{"formula": "TiMoAl2Si2", "sg": "#38", "xc": "r2SCAN", "bulk modulus B0 [GPa]": 151}
{"formula": "Rb2Ba4O5", "sg": "P-3m1", "xc": "r²SCAN+rVV10", "bulk modulus B0 [GPa]": 33}
{"formula": "Al2SnSe2S2", "sg": "#15", "xc": "PBEsol", "bulk modulus B0 [GPa]": 26}
{"formula": "MgCdS2", "sg": "R-3m", "xc": "r²SCAN+rVV10", "bulk modulus B0 [GPa]": 84}